formula & symmetry & system & method & energy relative to the unstrained cell [meV/atom] & mean in-plane stress, positive in tension [GPa] \\
\hline
tetragonal CdZnSnSe$_4$ & I-4, tetragonal & +2% biaxial strain in the (001) plane, other dimensions held & mBEEF & 5.104 & 1.463 \\
orthorhombic BeCdSeTe & Pmm2, orthorhombic & +1.5% biaxial strain in the (100) plane & DFT (LDA) & 3.775 & 1.687 \\